DFT results

When Pt_{i} in quartz (SiO2) (P3221) (charge +1, spin 1/2, about C2 symmetry, nucleus: O with 2 Si at 1.63 to 1.64 Å, 2.52 Å from the atom with the most spin, mean of 2 alike) is calculated with HSE06, the Fermi contact hyperfine coupling a_iso of ¹⁷O is -32.5 MHz, the ¹⁷O anisotropic hfi parameter (A∥ − a)/2 is -8.59 MHz, the ¹⁷O C_Q is -5.30 MHz, the asymmetry parameter η is 0.28, the net spin within the atom's Voronoi cell is 0.055 electrons and the s-projected spin magnetization within the atom's PAW sphere is 0.004 electrons.